Computed values

According to HSE06 ΔSCF on r2SCAN+rVV10 geometries, an F atom (in F5Mo; bonded to Mo; F-Mo 1.83 Å) of reacted MoF6 (split into F5MoO (with O from the slab, on Zn) and F (on Zn)) on unfunctionalized (10-10) face of ZnO in the wurtzite structure (surface coverage 0.75 nm⁻²) (remark: its lab check passed, but had no case like this; other products may be lower; less sure, as electrons probably drifted into a level that the hole pulls down) has a F 1s binding energy (referenced to the vacuum level of the adsorbate-free surface, calibrated to one measured line) of 691.06 eV. According to binary-encounter-Bethe (BEB) theory on G0W0 levels//ωB97X-D3(BJ), gaseous Te(iPr) (name: isopropyltellurium) (remark: not checked against measurements; a structure keeps a stray imaginary mode) has a position of the maximum in the electron ionisation cross-section of 62 eV. According to LAK with a full core hole on r2SCAN geometries, an O atom (of a hydroxyl; neighbours Ga at 1.87 Å (which has 4 O), Ga at 2.20 Å (5 O), Ga at 2.31 Å (5 O); H at 1.008 Å; 1.01 Å from the defect) at interstitial H (charge +1; as a hydroxyl; nearest metals Ga at 2.2 Å, Ga at 2.4 Å, Ga at 2.7 Å, Ga at 2.7 Å and Ga at 2.8 Å) in amorphous In-Ga-O with In:Ga = 1:2 (1 eV broadening, energies calibrated against the measured ZnO peak) (remark: such values missed their lab check; a learned potential made the glass; includes a lasting rearrangement of the glass) has a photon energy at which the O K-edge absorption cross section first reaches 0.25 Mb of 534.09 eV, a center of gravity of the O K-edge absorption from 528 to 548 eV of 539.65 eV, an O K-edge NEXAFS peak position (1st of 2) of 536.1 eV and an O K-edge absorption peak energy (2nd of 2 peaks) of 539.0 eV. According to ωB97M-V//ωB97X-D3(BJ), the gas-phase dissociative electron attachment e⁻ + ScCl2(OSiMe3) → ScCl2 + OSiMe3⁻ (remark: not checked against measurements; unsure, as CCSD(T) disagrees) has a thermochemical onset at 0 K of 2.86 eV. At the RPBE//rev-vdW-DF2 level, the reaction CHCHCCHCCH* + O* → CHCHCCHCC* + OH* on Ir(100) shows an activation energy E_a (reference: reactants adsorbed separately) of 1.15 eV. According to HSE06, a defect pair of a substitutional Hf impurity at the Si site and a substitutional F impurity at the O site (Hf_Si–F_O) in quartz (SiO2) (space group P3_221, trigonal) (charge 0, spin 1/2, about C1 symmetry, nucleus: O with 2 Si at 1.61 to 1.62 Å, 1.61 Å from the atom with the most spin) (remark: this charge is never the stable one) has an isotropic ¹⁷O HFCC of -27.8 MHz, a ¹⁷O anisotropic hfi parameter (A∥ − a)/2 of -5.11 MHz, a ¹⁷O NQCC of -5.52 MHz, an EFG asymmetry (V_xx − V_yy)/V_zz of 0.20, a Voronoi atomic spin population ρ of 0.030 electrons and an atomic s spin population ρ_s (PAW sphere) of 0.003 electrons. At the r2SCAN with semicore states level, an O atom (bonded to 2 In and 3 Zn at 2.04 to 2.52 Å) in amorphous In-Zn oxide (In:Zn = 1:5) (defect-free, quenched sample 5) (remark: such values missed their lab check; a learned potential made the glass) shows a ¹⁷O quadrupolar coupling constant C_Q of -0.97 MHz. According to HSE06, a defect pair of a Li interstitial and a substitutional La impurity at the Hf site (Li_i–La_Hf) in monoclinic HfO2 (space group P2_1/c, monoclinic) (charge +2, spin 1, about C1 symmetry, nucleus: O with 3 Hf at 2.11 to 2.26 Å, 1 O at 2.22 Å and 1 Li at 2.26 Å, 2.22 Å from the atom with the most spin) has a ¹⁷O HFC principal value A_ii (lowest in magnitude) of 1.55 MHz, an intermediate-magnitude principal value of the ¹⁷O hyperfine tensor of 2.01 MHz, a ¹⁷O HFC principal value A_ii (greatest in magnitude) of -99.9 MHz and a core-polarization contribution to the ¹⁷O isotropic hyperfine coupling constant of 29.0 MHz.